Computed values

With harmonic transition-state theory on optB88-vdW//rev-vdW-DF2, we obtain for the elementary step COOH* → CO2* + H* on CO-covered Rh(211) with 5.6 preadsorbed CO per nm² (A = 1.07 nm²) (remark: the same calculation in rev-vdW-DF2 missed its lab check on clean surfaces' barriers; the barrier may be too high, as the path starts above the reactants' lowest state) a lg(k_fwd/s⁻¹) at 200 °C of 4.0, a lg(k_fwd/s⁻¹) at 300 °C of 5.6, a lg(k_fwd/s⁻¹) at 400 °C of 6.7 and a log10 k_b (s⁻¹ per site, unit coverages) at 300 °C of 2.6. Calculations on the reaction Ir(MeCp)(cod)* + O* → Ir(cod)* + cyclo[C(CH3)(O)CHCHCHCH]* on Ir(111) precovered with 7.4 O per nm² (1.61 nm² cell, cod: 1,5-cyclooctadiene) with harmonic transition-state theory on rev-vdW-DF2 (remark: this method missed its lab check on clean surfaces' barriers; includes a transfer of charge that depends on the cell, and is probably overstated; the barrier may be too high, as the path starts above the reactants' lowest state; the path may rise further; only an estimate, as no saddle converged; may be too fast, as any rise to the separated fragments isn't counted) yield a log10 k_fwd (s⁻¹ per site, unit coverages) at 200 °C of -16.0, a log10 k_fwd (s⁻¹ per site, unit coverages) at 300 °C of -10.9 and a log10 k_fwd (s⁻¹ per site, unit coverages) at 400 °C of -7.3.